First-principles data

1. β-Si$_{3}$N$_{4}$, substitutional Se impurity at the N site (Se$_\text{N}$), N site at Wyckoff 2c (3-fold axis), q = +1, without phonon–carrier scattering, orientational average: r²SCAN + T-matrix and Boltzmann transport (remark: this method missed its lab check on dopants that give free carriers; the defect's scattering is probably a little low; this method makes the pure crystal's conductivity far too high) κ$_{L}$ at 300 K with 1 × 10¹⁷ defects/cm³ 204 W m⁻¹ K⁻¹, κ$_{lat}$(300 K) at a defect concentration of 1×10¹⁸ cm⁻³ 198 W m⁻¹ K⁻¹, lattice thermal conductivity κ$_{l}$ (300 K, 1e19 defects/cm³) 163 W m⁻¹ K⁻¹, lattice thermal conductivity κ$_{L}$ (300 K, 1e20 defects/cm³) 86.4 W m⁻¹ K⁻¹, k$_{L}$ (300 K, defect conc. 1e21 cm⁻³) 30.8 W m⁻¹ K⁻¹
2. zinc-blende BP, Na interstitial defect (Na$_\text{i}$), charge state +1, free-carrier scattering neglected, defect concentration 1 × 10²⁰ cm⁻³: HSE06 (partly with r²SCAN force constants) + T-matrix and Boltzmann transport (remark: the same calculation in r2SCAN missed its lab check on dopants that give free carriers) κ$_{lat}$ at 300 K with defect-induced IFC changes alone (defect mass set to zero) 314 W m⁻¹ K⁻¹
3. GaInZnO$_{4}$ (R3m), substitutional Er impurity at the Ga site (Er$_\text{Ga}$), ordered structure, neutral defects, concentration 1 × 10²⁰ cm⁻³, directionally averaged: r²SCAN + T-matrix and Boltzmann transport (remark: this method missed its lab check; the real, disordered material conducts heat much less well) phonon thermal conductivity at 300 K with the defect's mass mismatch but unchanged force constants 22.1 W m⁻¹ K⁻¹, lattice thermal conductivity at 300 K with defect scattering from force-constant changes only 23.1 W m⁻¹ K⁻¹
4. B1 MgO, substitutional C impurity at the Mg site (C$_\text{Mg}$), +2 charge state, C displaced from the lattice site on relaxation, without phonon–carrier scattering: r²SCAN + T-matrix and Boltzmann transport (remark: this method missed its lab check on dopants that give free carriers; the defect's scattering is probably a little low) κ$_{L}$ at 300 K with 1 × 10¹⁷ defects/cm³ 53.7 W m⁻¹ K⁻¹, κ$_{lat}$(300 K) at a defect concentration of 1×10¹⁸ cm⁻³ 53.4 W m⁻¹ K⁻¹, lattice thermal conductivity κ$_{l}$ (300 K, 1e19 defects/cm³) 50.6 W m⁻¹ K⁻¹, lattice thermal conductivity κ$_{L}$ (300 K, 1e20 defects/cm³) 35.9 W m⁻¹ K⁻¹, k$_{L}$ (300 K, defect conc. 1e21 cm⁻³) 15.7 W m⁻¹ K⁻¹
5. 3C-SiC (F-43m), Pt on Si's site, charge +2, no free-carrier scattering: HSE06 (partly with r²SCAN force constants) + T-matrix and Boltzmann transport (remark: the same calculation in r2SCAN missed its lab check on dopants that give free carriers; the defect's scattering is probably a little low; rough, as it's largely extrapolated to long waves; from a small supercell, whose images affect the defect strongly) k$_{L}$ (300 K, defect conc. 1e21 cm⁻³) 44.7 W m⁻¹ K⁻¹
6. monoclinic HfO$_{2}$ (P2$_{1}$/c), substitutional Y impurity at the Hf site (Y$_\text{Hf}$), -1 charge state, 1 × 10²⁰ defects per cm³, excluding scattering by free carriers, isotropic average: r²SCAN + T-matrix and Boltzmann transport (remark: this method missed its lab check on dopants that give free carriers; the host's anharmonic force constants fit less well than usual) phonon thermal conductivity at 300 K with the defect's mass mismatch but unchanged force constants 12.6 W m⁻¹ K⁻¹
7. zinc-blende GaSb, substitutional Ge impurity at the Sb site (Ge$_\text{Sb}$), charge state -1, free-carrier scattering neglected, defect concentration 1 × 10²⁰ cm⁻³: PBEsol (partly with r²SCAN force constants) + T-matrix and Boltzmann transport (remark: the same calculation in r2SCAN missed its lab check on dopants that give free carriers; the host's gap nearly or wholly closes in this functional) phonon thermal conductivity at 300 K with the defect's mass mismatch but unchanged force constants 26.9 W m⁻¹ K⁻¹
8. c-BN, substitutional C impurity at the N site (C$_\text{N}$), charge state -1, free-carrier scattering neglected: r²SCAN + T-matrix and Boltzmann transport (remark: this method missed its lab check on dopants that give free carriers; the defect's scattering is probably a little low) κ$_{L}$ at 300 K with 1 × 10¹⁷ defects/cm³ 814 W m⁻¹ K⁻¹, κ$_{lat}$(300 K) at a defect concentration of 1×10¹⁸ cm⁻³ 814 W m⁻¹ K⁻¹, lattice thermal conductivity κ$_{l}$ (300 K, 1e19 defects/cm³) 813 W m⁻¹ K⁻¹, lattice thermal conductivity κ$_{L}$ (300 K, 1e20 defects/cm³) 799 W m⁻¹ K⁻¹, k$_{L}$ (300 K, defect conc. 1e21 cm⁻³) 701 W m⁻¹ K⁻¹
9. zinc-blende GeSi, H interstitial defect (H$_\text{i}$), ordered cell, defect charge +1, defect density 1e20 cm⁻³, scattering by free carriers not included: PBEsol (partly with r²SCAN force constants) + T-matrix and Boltzmann transport (remark: the same calculation in r2SCAN missed its lab check on dopants that give free carriers; the real, disordered material conducts heat much less well; rough, as an atom is too loosely held to be harmonic) k$_{L}$ (T = 300 K, boundary scattering length 20 nm) 8.34 W m⁻¹ K⁻¹, k$_{L}$ (T = 300 K, boundary scattering length 100 nm) 18.9 W m⁻¹ K⁻¹, k$_{L}$ (T = 300 K, boundary scattering length 1000 nm) 37.0 W m⁻¹ K⁻¹
10. baddeleyite (ZrO$_{2}$), substitutional Ga impurity at the Zr site (Ga$_\text{Zr}$), -1 charge state, 1 × 10²⁰ defects per cm³, excluding scattering by free carriers, isotropic average: PBEsol (partly with r²SCAN force constants) + T-matrix and Boltzmann transport (remark: the same calculation in r2SCAN missed its lab check on dopants that give free carriers; the host's anharmonic force constants fit less well than usual) phonon thermal conductivity at 300 K with the defect's mass mismatch but unchanged force constants 10.7 W m⁻¹ K⁻¹
11. cubic BAs (F-43m), Ge on As's site, charge -1, no free-carrier scattering: PBEsol (partly with r²SCAN force constants) + T-matrix and Boltzmann transport (remark: the same calculation in r2SCAN missed its lab check on dopants that give free carriers; the change in the bonds probably reaches beyond the atoms calculated) κ$_{L}$ at 300 K with 1 × 10¹⁷ defects/cm³ 1250 W m⁻¹ K⁻¹, κ$_{lat}$(300 K) at a defect concentration of 1×10¹⁸ cm⁻³ 1250 W m⁻¹ K⁻¹, lattice thermal conductivity κ$_{l}$ (300 K, 1e19 defects/cm³) 1170 W m⁻¹ K⁻¹, lattice thermal conductivity κ$_{L}$ (300 K, 1e20 defects/cm³) 776 W m⁻¹ K⁻¹, k$_{L}$ (300 K, defect conc. 1e21 cm⁻³) 292 W m⁻¹ K⁻¹
12. wurtzite AlN, substitutional H impurity at the N site (H$_\text{N}$), uncharged, H shifted off its lattice site, akin to an interstitial next to a vacancy, 1E20 defects per cm³, mean over directions: HSE06 (partly with r²SCAN force constants) + T-matrix and Boltzmann transport (remark: the same calculation in r2SCAN missed its lab check) phonon thermal conductivity at 300 K with the defect's mass mismatch but unchanged force constants 321 W m⁻¹ K⁻¹, lattice thermal conductivity at 300 K with defect scattering from force-constant changes only 132 W m⁻¹ K⁻¹
13. alpha-Ga2O3 (R-3c), Na on Ga's site, charge -2, no free-carrier scattering, 1e20 defects/cm³, averaged over directions: r²SCAN + T-matrix and Boltzmann transport (remark: this method missed its lab check on dopants that give free carriers) phonon thermal conductivity at 300 K with the defect's mass mismatch but unchanged force constants 15.9 W m⁻¹ K⁻¹
14. α-Al2O3 (R-3c), Mn on Al's site, charge +1, 3 unpaired electrons, no free-carrier scattering, 1e20 defects/cm³, averaged over directions: HSE06 (partly with r²SCAN force constants) + T-matrix and Boltzmann transport (remark: the same calculation in r2SCAN missed its lab check on dopants that give free carriers; leaves out scattering by the defect's spin or reorientation) phonon thermal conductivity at 300 K with the defect's mass mismatch but unchanged force constants 34.7 W m⁻¹ K⁻¹
15. Si-I, C interstitial defect (C$_\text{i}$), uncharged: r²SCAN + T-matrix and Boltzmann transport (remark: this method missed its lab check; rough, as it's largely extrapolated to long waves; rough, as its electronic state depends on the k-points; rough, as an atom is too loosely held to be harmonic) k$_{L}$ (300 K, defect conc. 1e21 cm⁻³) 23.0 W m⁻¹ K⁻¹
16. zinc-blende InAs, substitutional Li impurity at the In site (Li$_\text{In}$), charge state -2, free-carrier scattering neglected, defect concentration 1 × 10²⁰ cm⁻³: r²SCAN + T-matrix and Boltzmann transport (remark: this method missed its lab check on dopants that give free carriers; the change in the bonds probably reaches beyond the atoms calculated; the host's gap nearly or wholly closes in this functional) phonon thermal conductivity at 300 K with the defect's mass mismatch but unchanged force constants 18.6 W m⁻¹ K⁻¹
17. zinc-blende AlAs (F-43m), substitutional Cu impurity at the Al site (Cu$_\text{Al}$), charge state -2, free-carrier scattering neglected, defect concentration 1 × 10²⁰ cm⁻³: HSE06 (partly with r²SCAN force constants) + T-matrix and Boltzmann transport (remark: the same calculation in r2SCAN missed its lab check on dopants that give free carriers) phonon thermal conductivity at 300 K with the defect's mass mismatch but unchanged force constants 68.7 W m⁻¹ K⁻¹
18. 3C-GaP, substitutional C impurity at the Ga site (C$_\text{Ga}$), charge state +1, free-carrier scattering neglected: HSE06 (partly with r²SCAN force constants) + T-matrix and Boltzmann transport (remark: the same calculation in r2SCAN missed its lab check on dopants that give free carriers; the defect's scattering is probably a little low) κ$_{L}$ at 300 K with 1 × 10¹⁷ defects/cm³ 114 W m⁻¹ K⁻¹, κ$_{lat}$(300 K) at a defect concentration of 1×10¹⁸ cm⁻³ 112 W m⁻¹ K⁻¹, lattice thermal conductivity κ$_{l}$ (300 K, 1e19 defects/cm³) 102 W m⁻¹ K⁻¹, lattice thermal conductivity κ$_{L}$ (300 K, 1e20 defects/cm³) 60.7 W m⁻¹ K⁻¹, k$_{L}$ (300 K, defect conc. 1e21 cm⁻³) 23.4 W m⁻¹ K⁻¹
19. C (Fd-3m), interstitial Zn, neutral: HSE06 (partly with r²SCAN force constants) + T-matrix and Boltzmann transport (remark: the same calculation in r2SCAN missed its lab check; from a small supercell, whose images affect the defect strongly) κ$_{L}$ at 300 K with 1 × 10¹⁷ defects/cm³ 2580 W m⁻¹ K⁻¹, κ$_{lat}$(300 K) at a defect concentration of 1×10¹⁸ cm⁻³ 2320 W m⁻¹ K⁻¹, lattice thermal conductivity κ$_{l}$ (300 K, 1e19 defects/cm³) 1400 W m⁻¹ K⁻¹, lattice thermal conductivity κ$_{L}$ (300 K, 1e20 defects/cm³) 462 W m⁻¹ K⁻¹
20. zinc-blende InP, substitutional Nb impurity at the In site (Nb$_\text{In}$), charge state +2, free-carrier scattering neglected: PBEsol (partly with r²SCAN force constants) + T-matrix and Boltzmann transport (remark: the same calculation in r2SCAN missed its lab check on dopants that give free carriers; the defect's scattering is probably a little low; from a small supercell, whose images affect the defect strongly) κ$_{L}$ at 300 K with 1 × 10¹⁷ defects/cm³ 51.0 W m⁻¹ K⁻¹, κ$_{lat}$(300 K) at a defect concentration of 1×10¹⁸ cm⁻³ 49.4 W m⁻¹ K⁻¹, lattice thermal conductivity κ$_{l}$ (300 K, 1e19 defects/cm³) 39.5 W m⁻¹ K⁻¹, lattice thermal conductivity κ$_{L}$ (300 K, 1e20 defects/cm³) 19.8 W m⁻¹ K⁻¹, k$_{L}$ (300 K, defect conc. 1e21 cm⁻³) 8.24 W m⁻¹ K⁻¹
21. wurtzite GaN, substitutional Sc impurity at the Ga site (Sc$_\text{Ga}$), charge state 0, defect concentration 1×10²⁰ cm⁻³, orientational average: HSE06 (partly with r²SCAN force constants) + T-matrix and Boltzmann transport (remark: the same calculation in r2SCAN missed its lab check; from a small supercell, whose images affect the defect strongly) phonon thermal conductivity at 300 K with the defect's mass mismatch but unchanged force constants 201 W m⁻¹ K⁻¹, lattice thermal conductivity at 300 K with defect scattering from force-constant changes only 182 W m⁻¹ K⁻¹
22. c-In$_{2}$O$_{3}$, substitutional As impurity at the O site (As$_\text{O}$), charge state +1, off-center As, free-carrier scattering neglected, defect concentration 1×10²⁰ cm⁻³: PBEsol (partly with r²SCAN force constants) + T-matrix and Boltzmann transport (remark: the same calculation in r2SCAN missed its lab check on dopants that give free carriers; the defect's scattering is probably a little low) lattice thermal conductivity at 300 K with defect scattering from force-constant changes only 9.52 W m⁻¹ K⁻¹
23. α-Ge, As interstitial defect (As$_\text{i}$), charge state -1, free-carrier scattering neglected: PBEsol (partly with r²SCAN force constants) + T-matrix and Boltzmann transport (remark: the same calculation in r2SCAN missed its lab check on dopants that give free carriers; from a small supercell, whose images affect the defect strongly; the host's gap nearly or wholly closes in this functional) κ$_{L}$ at 300 K with 1 × 10¹⁷ defects/cm³ 49.8 W m⁻¹ K⁻¹, κ$_{lat}$(300 K) at a defect concentration of 1×10¹⁸ cm⁻³ 48.6 W m⁻¹ K⁻¹, lattice thermal conductivity κ$_{l}$ (300 K, 1e19 defects/cm³) 41.3 W m⁻¹ K⁻¹, lattice thermal conductivity κ$_{L}$ (300 K, 1e20 defects/cm³) 23.9 W m⁻¹ K⁻¹, k$_{L}$ (300 K, defect conc. 1e21 cm⁻³) 8.81 W m⁻¹ K⁻¹
24. wurtzite ZnO (P63mc), Si on Zn's site, charge +2, no free-carrier scattering, 1e20 defects/cm³, averaged over directions: r²SCAN + T-matrix and Boltzmann transport (remark: this method missed its lab check on dopants that give free carriers; the defect's scattering is probably a little low) lattice thermal conductivity at 300 K with defect scattering from force-constant changes only 34.7 W m⁻¹ K⁻¹
25. AlSb (F-43m), substitutional Be impurity at the Al site (Be$_\text{Al}$), charge state -1, free-carrier scattering neglected, defect concentration 1 × 10²⁰ cm⁻³: r²SCAN + T-matrix and Boltzmann transport (remark: this method missed its lab check on dopants that give free carriers; the defect's scattering is probably a little low) lattice thermal conductivity at 300 K with defect scattering from force-constant changes only 51.8 W m⁻¹ K⁻¹
26. zinc-blende GaAs (F-43m), substitutional N impurity at the As site (N$_\text{As}$), uncharged: r²SCAN + T-matrix and Boltzmann transport (remark: this method missed its lab check) κ$_{L}$ at 300 K with 1 × 10¹⁷ defects/cm³ 42.5 W m⁻¹ K⁻¹, κ$_{lat}$(300 K) at a defect concentration of 1×10¹⁸ cm⁻³ 42.3 W m⁻¹ K⁻¹, lattice thermal conductivity κ$_{l}$ (300 K, 1e19 defects/cm³) 40.5 W m⁻¹ K⁻¹, lattice thermal conductivity κ$_{L}$ (300 K, 1e20 defects/cm³) 31.4 W m⁻¹ K⁻¹, k$_{L}$ (300 K, defect conc. 1e21 cm⁻³) 16.5 W m⁻¹ K⁻¹
27. rutile SnO$_{2}$, substitutional W impurity at the Sn site (W$_\text{Sn}$), direction-averaged, defect charge +2, carrier-phonon scattering not included: r²SCAN + T-matrix and Boltzmann transport (remark: this method missed its lab check on dopants that give free carriers; the defect's scattering is probably a little low; the change in the bonds probably reaches beyond the atoms calculated) κ$_{L}$ at 300 K with 1 × 10¹⁷ defects/cm³ 47.1 W m⁻¹ K⁻¹, κ$_{lat}$(300 K) at a defect concentration of 1×10¹⁸ cm⁻³ 46.8 W m⁻¹ K⁻¹, lattice thermal conductivity κ$_{l}$ (300 K, 1e19 defects/cm³) 44.5 W m⁻¹ K⁻¹, lattice thermal conductivity κ$_{L}$ (300 K, 1e20 defects/cm³) 32.6 W m⁻¹ K⁻¹, k$_{L}$ (300 K, defect conc. 1e21 cm⁻³) 15.0 W m⁻¹ K⁻¹
28. wurtzite InN, substitutional Sb impurity at the In site (Sb$_\text{In}$), +2 charge state, 1 × 10²⁰ defects per cm³, excluding scattering by free carriers, isotropic average: r²SCAN + T-matrix and Boltzmann transport (remark: this method missed its lab check on dopants that give free carriers; the defect's scattering is probably a little low) lattice thermal conductivity at 300 K with defect scattering from force-constant changes only 77.8 W m⁻¹ K⁻¹